First-principles data

Ir(111)-(2×2)-O (θ = 1/4, fcc sites), F atom (bonded to W; one of 4 alike) of intact adsorbed WF6, surface coverage 0.98 nm⁻²; r2SCAN ΔSCF on r2SCAN+rVV10 geometries (remark: its lab check passed, but had no case like this; partly dissociated, with a bond stretched by over 18%; a bond of the surface opens); EB(F 1s) (EF = 0, calibrated to one experimental line): 683.39 eV
AlN, missing N atom next to a C-for-N substitution, minimum-energy configuration at every charge state; HSE (remark: not checked against measurements); charge-state +2 relaxation volume, Fermi level pinned to the valence band edge: 11.6 Å³; relaxation volume in charge state +2 with the Fermi level at the conduction band minimum: 25.6 Å³; dΔE_f/dε for (001) in-plane biaxial strain (positive in tension), q = +2, εF = 0 at the VBM: -105 meV/%; strain derivative of the defect formation energy for uniaxial stress along [100] (tensile strain positive), charge state +2, EF at the VBM, minimum over defect orientations: -42 meV/%; upper limit over orientations of the formation energy vs. tensile strain slope, uniaxial stress along [100], charge +2, Fermi energy at the valence band edge: -28 meV/%
W(CO)3(OH2) + CO dissociation channel of the isolated W(CO)4(OH2) molecule; B2GP-PLYP-D3(BJ)//ωB97X-D3(BJ) (remark: not checked against measurements); bond dissociation energy at 0 K: 1.95 eV
CoHCl⁻ + Cl dissociation channel of electron attachment to an isolated CoHCl2 molecule; PBE0-D3(BJ)//ωB97X-D3(BJ) (remark: not checked against measurements); thermochemical onset at 0 K: 0.78 eV